Computed values

YTiB₄ (Pbam)
functional: r²SCAN
calculated band gap: 0.00 eV